Simulation summary

Crystal; System; Functional; Remark; Average ICOHP of the Br-In bonds for added Br coordinated to 1 In [eV]; Mean ICOBI per Br–In bond, added Br with 1 In neighbours
Br adsorbed on clean InP(110), coverage 4.1 nm⁻²; 1.47 nm² supercell; r²SCAN+rVV10; "a rebuilt layer, which a real surface needn't reach; from a provisional projection"; -4.82; 0.80